Fe3AlSi2(110) surface (space group P4/mmm, #123), 5.8 Å film; MACE-MPA-0 (machine-learned potential); surface energy: 1.88 J/m2
TiNb3MoNi (space group I4/mmm, #139); hybrid DFT (HSE06); calculated band gap: 0.00 eV
WPd2Ag(110) surface (space group P4/mmm, #123), 7.9 Å film; EAM (force field); surface energy: 1.60 J/m2
CoIr3 (space group Pm-3m, #221); PET-OMat-S (machine-learned potential); volume: 13.6 Å³/atom